Calculated properties

- (100) MgSnN2 surface (Pna21, no. 33), d_slab = 8.9 Å: HSE06 electron affinity 4.1 eV
- (100) Sr2Zr2Sb2OF2 surface (I4/mmm, no. 139), d_slab = 4.3 Å: r2SCAN electron affinity 3.1 eV
- ErAgTe2 (P-421m), (001) surface, 9.4 Å film: r2SCAN (remark: doubtful: the cell isn't fully relaxed) electron affinity 5.1 eV
- CsH2I (Pmmn), (100) surface, 10.8 Å film: LDA electron affinity 1.6 eV